dimerized 2×1 (100) surface of Si0.5Ge0.5 with one hydrogen atom chemisorbed on each dimer atom, band of the antisymmetric C-H stretch of CH3 bonded to N (mixed with the antisymmetric C-H stretch of CH3 bonded to C; the higher in wavenumber of 2 such; one mode per cell) at the reacting site after the step Si-H* + Hf(NEtMe)4 → Si-Hf(NEtMe)3* + HNEtMe, 1.2 nm² cell by r2SCAN+rVV10 (remark: one random arrangement of the alloy; the product may have lower forms) → harmonic wavenumber 3087 cm-1, anharmonic wavenumber (Morse estimate) 2959 cm-1, harmonic wavenumber with D in place of H 2284 cm-1
reaction Ni(Me-amd)2(g) + 4 Zn(C2H5)2(g) → Ni(s) + 4 Zn(g) + 10 C2H4(g) + 4 HCN(g) + 7 H2(g), Me-amd: N,N'-dimethylacetamidinate by r2SCAN+rVV10//rev-vdW-DF2 (remark: this method missed its lab check, putting depositions too far uphill) → electronic reaction energy 18.63 eV, reaction free energy with each gas at 1 bar (200 °C) 3.79 eV, reaction free energy with each gas at 1 bar (300 °C) 1.16 eV, reaction free energy with each gas at 1 bar (400 °C) -1.47 eV
clean AlN(10-10) surface after uptake of 8.6 Cl atoms/nm², 0.93 nm² cell by RPBE//r2SCAN+rVV10 (remark: a rebuilt layer, which a real surface needn't reach) → shift of the vacuum level from the unmodified surface (against the potential deep in the slab) 1.74 eV
reaction AlH(iPr-amd)* → AlH* + iPr-amd* on Co(0001), iPr-amd: N,N'-diisopropylacetamidinate by harmonic transition-state theory on rev-vdW-DF2 (remark: this method missed its lab check on barriers) → log10 of the forward rate constant in s⁻¹ (200 °C) 7.2, log10 of the forward rate constant in s⁻¹ (300 °C) 8.2, log10 of the forward rate constant in s⁻¹ (400 °C) 8.9
polar orthorhombic (Pca21) HfO2 with In on 6.25% of the cation sites and compensating vacancies on 1.56% of the O sites, (111) film at +2% biaxial strain, one quasi-random Hf30In2O63 cell, uniform polarization reversal through the tetragonal structure by HSE06 on r2SCAN+rVV10 geometries (remark: the tetragonal structure is distorted) → calculated band gap (at the transition state) 5.11 eV
diffusion of the pair of substitutional Ta and a vacancy on Al sites along the (211) twin boundary in θ-CuAl2 by r²SCAN (remark: not checked against measurements; a lower path may exist) → migration barrier (along [01-1]) 1.44 eV, migration barrier (in the plane, perpendicular to [01-1]) 1.44 eV, migration barrier in the easiest direction minus the bulk's -0.22 eV, migration barrier in the easiest direction minus the bulk's, plus the segregation energy -0.57 eV
hydroxylated (101) face of α-cristobalite SiO2 with 4.9 OH nm⁻² present as single silanols, band of the O-H stretch of weakly hydrogen-bonded OH bonded to Si (one mode per cell) at the reacting site before the step O-Hf(C5H5)(OH)2* + H2O → O-Hf(OH)3* + CpH (earlier: HfCp(NMe2)3 binds at O-H and loses NMe2 as HNMe2, then H2O replaces the grafted group's NMe2 with OH, releasing HNMe2 (twice)), 1.6 nm² cell by rev-vdW-DF2 (remark: not checked against measurements) → infrared intensity (per cell, field normal to the surface) 10 km/mol
NH2/OH/NH-terminated a-Si2N2O (1.7, 3.4 and 3.4 groups/nm², respectively), etch step (*NH)2(*O)SiF + HF(g) + HF(g) → (*NH)(*O)SiF2 + *NH2 + HF(g) (HF breaking the Si-N back bond, with a second HF as the proton's relay), at the Si that starts bonded to F at 1.59, O at 1.64, N at 1.69 and N at 1.71 Å, whose 1.71 Å bond breaks, 1.18 nm² cell by rev-vdW-DF2//r2SCAN+rVV10 (remark: not checked against measurements; a proton is already shared or passed in the adsorbed state; one patch of a glass that a learned potential made; one site of one small amorphous model; the surface is metastable, as it has a lower form) → co-adsorption energy of both molecules before reaction (negative if bound) -1.64 eV